DFT results

Cd3ZnHgSeTe4 [Pm] | PBEsol | energy of mixing from Cd3Hg2SeTe4 and Cd3Zn2SeTe4 in the R3m structure: -0.415 meV/atom